First-principles data

Q: What does r2SCAN+rVV10 give for a Ru atom (in C14H17Ru; bonded to 10 C) of the adsorbed product of the step Ru(EtCp)2 → C14H17Ru* + H* (Ru(EtCp)2 dissociates at a C-H bond of an ethyl's CH3) on p(2×2)-O/Ir(111) (0.25 ML, fcc hollow) (coverage 0.98 per nm²) (remark: the product may have lower forms)?
A: The smallest bond length d(Ru–C) is 2.17 Å, the longest Ru–C bond is 2.22 Å and the z coordinate relative to the highest non-hydrogen atom of the slab without adsorbate is 3.7 Å.

Task: estimate the r2SCAN+rVV10 result for a Ru atom (bonded to 7 C, and to 4 Mo of the surface) of intact adsorbed (2,4-dimethylpentadienyl)(ethylcyclopentadienyl)ruthenium on clean Mo(110) surface (coverage 0.89 per nm²) (remark: partly dissociated, with a bond stretched by over 18%).
Answer: smallest bond length d(Ru–C) 2.16 Å, longest Ru–C bond 2.50 Å, length of the shortest bond from ruthenium to surface molybdenum 2.62 Å, d_max(Ru–Mo) to the surface 3.17 Å and z coordinate relative to the highest non-hydrogen atom of the slab without adsorbate 2.2 Å

Q: What does r2SCAN+rVV10 give for a Ru atom (in C5H5Ru; bonded to 5 C, and to 2 O of the surface) of the adsorbed product of the step O-H* + RuCp2 → O-Ru(C5H5)* + CpH on low-cristobalite SiO2 (101) facet terminated by single silanols at 4.9/nm² (coverage 0.61 per nm²) (remark: the product may have lower forms)?
A: The smallest bond length d(Ru–C) is 2.08 Å, the longest Ru–C bond is 2.13 Å, the length of the shortest bond from ruthenium to surface oxygen is 2.06 Å, the d_max(Ru–O) to the surface is 2.30 Å and the z coordinate relative to the highest non-hydrogen atom of the slab without adsorbate is 1.0 Å.